First-principles data

At the HSE06 hybrid DFT level, a W dopant on a Hf site paired with a Zr dopant on a Hf site in monoclinic HfO₂ (charge 0, spin 1, about C1 symmetry, nucleus: W with 7 O at 2.02 to 2.20 Å, part of the defect and with the most spin) shows an integrated spin magnetization in the atom's Voronoi volume of 1.516 electrons, a site-projected net spin of s character (PAW sphere) of 0.071 electrons, a site-projected net spin of p character (PAW sphere) of 0.006 electrons, a Nd↑ − Nd↓ in the atom's PAW sphere of 1.441 electrons and an atomic f spin population ρf (PAW sphere) of 0.001 electrons.
At the one-shot HSE06 on r2SCAN+rVV10 orbitals and geometries level, an unsupported 6-cation-layer (100) slab cleaved from ferroelectric o-ZrO₂ (Pca21) (polarization along the c axis, 1×2 cell, bare, 1 Zr replaced by Ce per 51 Å² cell, dopants in the second cation layer) (remark: not checked against measurements) shows a solution energy per cerium atom from fluorite CeO₂, releasing monoclinic ZrO₂ of 0.413 eV per Ce.
According to r2SCAN+rVV10, the band of the bend of CH bonded to two C and Ru (mixed with the Si-O stretch of OH bonded to Ru and Si; the 5th highest in wavenumber of 5 such; 7 modes per cell) at the reacting site before the step O-Ru(C5H5)* + H2O → O-Ru(OH)* + CpH (earlier: RuCp2 binds at O-H and loses Cp as CpH) on α-cristobalite SiO₂(101) with a single-silanol density of 4.9 nm⁻² (in-plane cell area of 1.6 nm²) (remark: such values missed their lab check in r2SCAN+rVV10) has a harmonic vibrational frequency of the band's lowest mode of 818 cm^-1 and an ω_harm (highest mode of the band) of 903 cm^-1.
According to r2SCAN with half a core hole, an O atom (of a hydroxyl; neighbours Zn at 1.91 Å (which has 4 O), In at 2.18 Å (6 O); H at 0.973 Å; 0.97 Å from the defect) at interstitial H (charge +1; as a hydroxyl; nearest metals Zn at 2.4 Å, Ga at 2.6 Å, In at 2.7 Å, Ga at 2.9 Å and Ga at 3.3 Å) in a-InGaZnO (In:Ga:Zn = 1:4:1) (remark: such values missed their lab check; a learned potential made the glass) has a defect-induced shift of the same atom's O K-edge onset of 1.45 eV and an O K-edge absorption centroid shift relative to the same atom without the defect of 1.03 eV.
At the r2SCAN meta-GGA level, an O atom (bonded to 1 Ga and 3 Zn; 2.71 Å from the defect) at an O vacancy holding one H (charge -1; as H on metal; the missing O was bonded to 2 In and 2 Zn; nearest metals In at 1.7 Å, In at 2.1 Å, Zn at 2.3 Å, Zn at 2.3 Å and In at 3.2 Å) in amorphous In-Ga-Zn oxide (In:Ga:Zn = 4:2:3) (remark: such values missed their lab check; a learned potential made the glass; metals trap two of the electrons, and in HSE06 such forms are almost never as stable as charge +1) shows a ¹⁷O quadrupolar coupling constant C_Q of -1.58 MHz and an electric-field-gradient (EFG) asymmetry η of 0.41.
According to PBE0-D3(BJ)//ωB97X-D3(BJ), the post-reaction complex for the gas-phase ligand metathesis SiBr₄ + In(CH₃)₃ → SiBr₃CH₃ + In(CH₃)₂Br (singlet state) (remark: not checked against measurements) has an enthalpy minus the summed enthalpies of the isolated reactants, all at 298 K of -149.7 kJ mol⁻¹.
At the r2SCAN+rVV10 level, a C atom (in C3NiO3; bonded to O and Ni) of the adsorbed product of the step Ni(CO)4 → Ni(CO)3* + CO* on clean (111) surface of platinum (surface coverage 0.94 nm⁻²) (remark: the program warned about the relaxation's electronic state; the product may have lower forms) shows a d_C-O of 1.13 Å, a d_C-Ni of 1.76 Å and a z − z(top heavy atom of the adsorbate-free surface) of 3.8 Å.
At the ωB97X-D3(BJ) level, a ligand-exchange intermediate for MoBr₄(g) + AlI₃(g) → MoBr₃I(g) + AlBrI₂(g) (spin multiplicity 3, containing both old and new bonds) shows a Mo–Br distance (bond broken in the reaction) of 2.69 Å, a Mayer bond order for the molybdenum–bromine bond that undergoes cleavage in the reaction of 0.55, an Al–I distance (bond broken in the reaction) of 2.63 Å, a Mayer bond order for the aluminum–iodine bond that undergoes cleavage in the reaction of 0.61, a Mo-I bond distance (bond that forms during the reaction) of 2.65 Å and a MBO(Mo–I) for the bond formed during the reaction of 0.92.
At the r2SCAN meta-GGA level, an O atom (bonded to 2 In, 1 Ga and 1 Zn; 3.40 Å from the defect) at an O vacancy (charge 0; the missing O was bonded to 1 In and 2 Zn; nearest metals Zn at 1.8 Å, In at 1.8 Å, Zn at 1.8 Å, In at 3.4 Å and In at 3.4 Å) in amorphous In-Ga-Zn oxide (In:Ga:Zn = 1:3:2) (remark: not checked against measurements; a learned potential made the glass; with the core hole its sign may differ) shows an initial-state O 1s core-level shift (CLS) from the mean O binding energy in the defect-free film of 0.03 eV and an initial-state O 1s core-level binding energy shift relative to the same atom in the defect-free structure of -0.13 eV.
According to optB88-vdW//rev-vdW-DF2, CH₂CHCH₂ on Al/Ir-terminated IrAl(110) with 3.9 preadsorbed Al atoms/nm² (in-plane cell area 1.02 nm²) (remark: the same calculation in rev-vdW-DF2 missed its lab check on clean surfaces) has a formation energy referenced to gas-phase CH₄ and H₂ of 1.51 eV and a change in adsorption energy relative to the clean surface (positive = weaker binding) of -0.50 eV.
At the r2SCAN meta-GGA level, an O atom (bonded to 3 Ga; 3.53 Å from the defect) at interstitial H (charge -1; as a hydroxyl; nearest metals Ga at 2.3 Å, Zn at 2.6 Å, Zn at 2.7 Å, Ga at 2.7 Å and Ga at 3.4 Å) in amorphous oxide of Ga and Zn in the atomic ratio 1:5 (remark: such values missed their lab check; a learned potential made the glass; metals trap two of the electrons, and in HSE06 such forms are almost never as stable as charge +1) shows a ¹⁷O quadrupolar coupling constant C_Q of 5.08 MHz and an electric-field-gradient (EFG) asymmetry η of 0.60.
According to HSE06 ΔSCF on r2SCAN geometries, a Ga atom (neighbours O at 1.87, 1.88, 1.90 and 1.92 Å; nearest metal Ga at 2.94 Å; 2.16 Å from the defect) at an O vacancy (charge +2; the missing O was bonded to 3 Ga; nearest metals Ga at 1.9 Å, Ga at 2.2 Å, Ga at 2.3 Å, Ga at 3.0 Å and Ga at 3.5 Å) in amorphous oxide of Ga and Zn in the atomic ratio 5:1 (remark: not checked against measurements; a learned potential made the glass; without the cell's charged background, about 0.2 eV higher per unit of positive charge) has a Ga 2p core-level shift (CLS) from the mean Ga binding energy in the pristine film of 0.62 eV.
According to DFT (PBEsol), the band of the scissor of NH2 bonded to Si (4 modes per cell) at the reacting site before the step N-H* + HfCl4 → N-HfCl3* + HCl on β-Si3N4(0001) with 6.0 NH2 and 6.0 NH per nm² (1.5 nm² cell) (remark: such values missed their lab check in r2SCAN+rVV10) has an intensity-weighted harmonic frequency ΣI_iω_i/ΣI_i of 1444 cm^-1.
At the PBEsol on HSE06 geometries level, an Ag dopant on a Zn site paired with a Li dopant on a Zn site in wurtzite ZnO (spin-1/2 center with charge -1, near-Cs symmetry) shows a spin population summed over all Ag atoms of 0.33 electrons, a spin population summed over all Li atoms of 0.00 electrons, a spin population summed over all O atoms of 0.59 electrons and a spin population summed over all Zn atoms of 0.07 electrons.
At the LC-ωPBE-D3(BJ)/SMD//B3LYP-D4 with no outer waters level, the aqueous conversion of [In(C3H2O4)3]³⁻ (octahedral, singlet, ligand bound by 6 carboxyl O) to [In(C3H2O4)3(H2O)]³⁻ (octahedral, singlet, ligand bound by 5 carboxyl O) (balanced by liquid water; ligand, in any protonation state: malonate) (remark: not checked against measurements) shows a standard Gibbs free energy change at 25 °C of 32.1 kJ mol⁻¹.
According to rev-vdW-DF2, the surface step Ir(acac)(CO)₂* → Ir(CO)₂* + acac* on the iridium (211) surface predosed with 7.7 O per nm² (1.82 nm² cell, acac: acetylacetonate) (remark: this method missed its lab check on clean surfaces' barriers) has a transition-state energy relative to the gas-phase reactant of -0.60 eV and a change in transition-state energy from the clean surface, with both energies relative to the gas of 3.70 eV.